DFT results

Formula	Symmetry	System	Method	Remark	Result
Ni2In3	P-3m1	Re_Ni, 1 in 12	AM05	-	density of states within about 0.4 eV of the Fermi level 0.438 states/eV per atom
Sr2Pd3AuGa4	P-4m2	-	r2SCAN+rVV10	-	density of states within about 0.4 eV of the Fermi level 0.476 states/eV per atom
HfTi3Ge2Si6	C2	-	r²SCAN	-	density of states within about 0.4 eV of the Fermi level 0.328 states/eV per atom
In8N5As3	P3m1	V_N^0 (site 1 of 5), 48-atom cell	GGA-PBEsol	-	density of states within about 0.4 eV of the Fermi level 0.172 states/eV per atom
BaAg2Al2	I4/mmm	V_Ba^0, 25-atom cell	r²SCAN	-	density of states within about 0.4 eV of the Fermi level 0.511 states/eV per atom
Sr2Rh4Sn3Sb	P-4m2	V_Rh^0 (site 1 of 3), 30-atom cell	HISS	-	density of states within about 0.4 eV of the Fermi level 0.364 states/eV per atom
CuAl2Se4	P-42m	-	GGA-PBEsol	-	density of states within about 0.4 eV of the Fermi level 0.486 states/eV per atom
RhPt3Cu12	P4/mmm	-	HSE	-	density of states within about 0.4 eV of the Fermi level 0.347 states/eV per atom; shear modulus (Hill average) 49.41 GPa; Young's modulus (Hill average) 134.5 GPa; elastic constant C11 195.8 GPa; elastic constant C12 146.1 GPa; elastic constant C13 143.3 GPa
NbNi2Zn3	P4/mmm	Pt_Ni, 1 in 8	r²SCAN	-	density of states within about 0.4 eV of the Fermi level 0.498 states/eV per atom
BaCa2LaNi	P4/mmm	V_Ni^0, 30-atom cell	GGA-PBEsol	-	density of states within about 0.4 eV of the Fermi level 1.054 states/eV per atom
TaNb2N3	Imm2	V_Ta^0, 24-atom cell	r2SCAN-L	-	density of states within about 0.4 eV of the Fermi level 0.277 states/eV per atom
WCo2	Fd-3m	-	HSE	-	density of states within about 0.4 eV of the Fermi level 0.406 states/eV per atom; spin polarisation near the Fermi level 2.26 %; largest spin moment on one atom 2.129 μB
Ta3NbV2C6	P3m1	neutral C vacancy (site 4 of 6), 48-atom cell	HSE12	-	density of states within about 0.4 eV of the Fermi level 0.296 states/eV per atom
Ir4CuAl3	Fmmm	-	r²SCAN	doubtful	density of states within about 0.4 eV of the Fermi level 0.360 states/eV per atom
PtAlO4	I4_1md	F_O (next to 2 Al and 1 Pt), 1 in 16	r2SCAN+D3(BJ)	-	density of states within about 0.4 eV of the Fermi level 0.404 states/eV per atom
SrMgInAl2	Imm2	Al_Mg^0, 25-atom cell	HSE	-	density of states within about 0.4 eV of the Fermi level 0.226 states/eV per atom
Ti4AgCu3Al4	Amm2	neutral Al-on-Ti antisite (next to 1 Ag, 5 Al, 6 Cu and 4 Ti), 36-atom cell	HSE	-	density of states within about 0.4 eV of the Fermi level 0.380 states/eV per atom; spin polarisation near the Fermi level 3.61 %; largest spin moment on one atom 1.294 μB
Sr3Zn3Si2Ge	R32	-	optPBE-vdW	-	density of states within about 0.4 eV of the Fermi level 0.361 states/eV per atom; energy of mixing from SrZnSi and SrZnGe in the P-6m2 structure -0.125 meV/atom
Ta4Si3	I4/mmm	-	mBEEF	-	density of states within about 0.4 eV of the Fermi level 0.510 states/eV per atom
Ba3Sr3Ca8	P-1	V_Ba^0 (next to 2 Ba, 6 Ca and 4 Sr), 28-atom cell	r²SCAN	-	density of states within about 0.4 eV of the Fermi level 1.282 states/eV per atom
SrRhPF	P4/nmm	Ga_Rh, 1 in 8	HSE	-	density of states within about 0.4 eV of the Fermi level 0.251 states/eV per atom
YZr3Al8	R3m	-	SG4	-	density of states within about 0.4 eV of the Fermi level 0.403 states/eV per atom
Sb3Te2	R-3m	Sb_Te^0, 65-atom cell	GGA-PBEsol	-	density of states within about 0.4 eV of the Fermi level 0.506 states/eV per atom
Sr2Mg4Sn3Bi	P-4m2	V_Sn^0 (5-fold site), 30-atom cell	HSE	doubtful	density of states within about 0.4 eV of the Fermi level 0.257 states/eV per atom